Crystal & Symmetry & System & Functional & Result \\
\hline
tetragonal CoNiSi4 & P4/mmm & platinum atom occupying a nickel lattice site (Pt_Ni), 1 in 4 & GGA-PBEsol & average DOS within approximately ±0.4 eV of the Fermi level 0.198 states/eV per atom \\
beta-germanium nitride (0001) & - & 6.2 Å film & GGA-PBEsol & conduction band minimum below the vacuum level 5.17 eV \\